DFT results

MgNiP2O7 (C2)
functional: PBEsol+DMFT
maximum long-time d-shell magnetic moment in the paramagnetic phase: 1.897 μ_B
largest instantaneous d-shell magnetic moment: 1.924 μ_B

rubidium copper antimonide Rb5CuSb2 (R-3m)
functional: WC
theoretical E_gap: 0.57 eV